First-principles data

Na2TeO3 in Cc, monoclinic by GW (G0W0 from r2SCAN) => calculated electronic band gap 5.34 eV
NaLiCO3 in P-62m by DD-r2SCANH => calculated electronic band gap 9.30 eV
Na7Lu3Ti2O12 in C2/m, monoclinic by HSE06 => calculated electronic band gap 4.48 eV
RhVO4 in I41md, tetragonal by HSE06 => calculated electronic band gap 1.31 eV
Au2S in Pn-3m, cubic by HSE06 => calculated electronic band gap 2.89 eV
Sr4Re7O28Cl in P1, triclinic by HSE06 => calculated electronic band gap 4.03 eV
K2GeAs2 in Ibam, orthorhombic by HSE06 => calculated electronic band gap 1.58 eV
CaPtSi in P213, cubic by r2SCAN+rVV10 => calculated electronic band gap 0.00 eV
MgPd2H2 in I4/mmm, tetragonal by r2SCAN => calculated electronic band gap 0.00 eV
SbOF in P212121, orthorhombic by HSE06 => calculated electronic band gap 4.83 eV
Li2MgSiS4 in I-42m, tetragonal by HSE06 => calculated electronic band gap 4.31 eV
wurtz-kesterite Cu2ZnSiS4 by HSE06 with spin-orbit coupling => calculated electronic band gap 3.10 eV [measured: Cu2ZnSiS4 (α, orthorhombic): band gap = 3.25 eV]
MoO3·H2O in Cc by r2SCAN+rVV10 => calculated electronic band gap 2.99 eV
GaSnO(BO3) in Pnma, orthorhombic by DD-r2SCANH with spin-orbit coupling => calculated electronic band gap 4.77 eV
CsSb4O6Cl in P6/mmm, hexagonal by HSE06 => calculated electronic band gap 3.88 eV
Sr2NI in R-3m, rhombohedral by HSE06 => calculated electronic band gap 2.84 eV